First-principles data

## cubic Ni3VS4 [P-43m]
r²SCAN results
logarithmic volume derivative of the magnetic moment: 0.95
inverse volume compressibility: 52.3 GPa

## cubic Ta3Fe3N [Fd-3m]
r²SCAN results
logarithmic volume derivative of the magnetic moment: 0.96
inverse volume compressibility: 241 GPa

## Ta6VRu5 [Cmmm]
r²SCAN results
logarithmic volume derivative of the magnetic moment: 16.8
inverse volume compressibility: 259 GPa

## rhombohedral Cu3Ni3S8 [R-3m]
r²SCAN results
logarithmic volume derivative of the magnetic moment: 1.58
inverse volume compressibility: 107 GPa